Q: What does transition-state theory on optB88-vdW//r2SCAN+rVV10 give for the reaction O-H* + MoOF4 → O-MoOF3* + HF at a full inhibitor layer of bis(dimethylamino)dimethylsilane (bound by SiMe2(NMe2)2 + H* → SiC4H12N* + C2H7N; 2.1 per nm²) on amorphous SiO2 with 4.1×10¹⁴ OH/cm² (supercell area 1.45 nm², p_gas = 10 Pa) (remark: not checked against measurements; one patch of a glass that a learned potential made; the slab has a lower form; with estimated vibrations)?
A: The Arrhenius activation energy for reaction from the adsorbed state (400 °C) is 1.23 eV, the log10 of the forward rate constant from the adsorbed state (s⁻¹) at 400 °C is 4.1, the log10 of the reverse rate constant in s⁻¹ at 400 °C is 11.3 and the log10 of the reaction probability at 400 °C is -6.2.